Task: estimate the r²SCAN result for Ag4AuSn in C2, No. 5.
Answer: lowest zone-center optical phonon frequency (negative if imaginary) 53.04 cm⁻¹

Task: estimate the LDA result for TaNbCN in Imm2, No. 44.
Answer: cell volume per atom 10.8 Å3/atom